DFT results

O6TeW, free-standing 2D crystal
functional: DFT-PBEsol
remark: doubtful
E_vac − E_F: 8.65 eV

C8H18N2O4 (C2/m, No. 12)
functional: DFT-PBEsol
remark: doubtful: it includes the strain energy of another functional's geometry
enthalpy of formation: -0.48 eV atom⁻¹

AgGaMg2SeTe3 (Cc, No. 9)
functional: DFT-PBEsol
m_e*: 0.10 m_e

tetragonal bismuth oxybromide, under biaxial strain of -1.5% in the (001) plane
functional: r2SCAN+D3(BJ)
m_h* (harmonic average over directions): 0.965 m_e
median optical excitation energy: 6.026 eV
strain energy per atom: 4.635 meV/atom
mean in-plane normal stress in the tension-positive convention: -2.336 GPa

zincblende magnesium selenide (F-43m, No. 216)
functional: GLLB-SC
m_h* (harmonic average over directions): 0.632 m_e

FeSi5 (I4/mcm, No. 140), under biaxial strain of -1% in the (001) plane
functional: MS-PBEl
DOS within ~0.4 eV of E_F: 0.469 states/eV per atom
strain energy per atom: 2.737 meV/atom
mean in-plane normal stress in the tension-positive convention: -3.458 GPa

W2Se3Te (P-6m2)
functional: DFT-HSE06
calculated direct gap E_g,dir: 1.215 eV

Cr5Ga2Ti (P-4m2, No. 115), ε = +3% along [100], all other strain components zero
functional: DFT-r2SCAN
minimum first-shell distance around Ti: 2.272 Å
longest Ti bond length in the first coordination shell: 2.309 Å

BaSb3 (P2_1/c, No. 14), under biaxial strain of -1.2% in the (001) plane
functional: DFT-r2SCAN
strain energy per atom: 1.359 meV/atom
mean in-plane normal stress in the tension-positive convention: -0.476 GPa

MnFe3Si4 (R3), +1.6% biaxial strain in the (0001) plane
functional: DFT-r2SCAN
DOS within ~0.2 eV of E_F: 0.588 states/eV per atom
spin polarisation in the vicinity of the Fermi level: -77.06 %
largest on-site spin moment: 1.965 μB

arsenic triselenide (As2Se3), free-standing 2D crystal, ε_biax = +1.2% in plane
functional: HSE06@PBE
calculated band-gap energy: 1.05 eV

ErV2 (P6/mmm, No. 191)
functional: HISS
remark: doubtful
DOS within ~0.2 eV of E_F: 0.449 states/eV per atom